Simulation summary

Crystal	Space group	Theory	Remark	Bulk modulus [GPa]
Ag2Sb	Fm-3m	SevenNet-l3i5 (machine-learned potential)	-	64
CdAl5	P-1	MACE-MPA-0 (machine-learned potential)	doubtful	69
Co4AgRuAl4	P2/m	SevenNet-0 (machine-learned potential)	-	160
ZrSnPtS6	P3m1	rVV10	-	43
InSe3	P1	HSE06+D3(BJ)	-	24
Sc3RuRh2	P-3m1	PET-OMAD-S (machine-learned potential)	-	141
KSrHgSb	F-43m	PET-MAD-S 1.6 (machine-learned potential)	-	26
Zn4Pb2Se4TeS	Cm	DFT (PBEsol)	-	28